DFT results

At the SevenNet-0+D3(BJ) (machine-learned potential) level, TiSiO4 in P2 shows a polycrystalline shear modulus in the Voigt-Reuss-Hill approximation of 18.36 GPa, a polycrystalline Young's modulus (Hill) of 39.72 GPa, a Poisson's ratio (Hill) of 0.082, a v_L (polycrystal) of 4.055 km s⁻¹, a transverse elastic wave velocity in the polycrystal of 2.737 km s⁻¹ and an elastic Debye temperature θ_D of 354.4 K. At the DFT-PBE level, Al2AsBi in R3m shows an average volume per atom of 28.2 Å³/atom.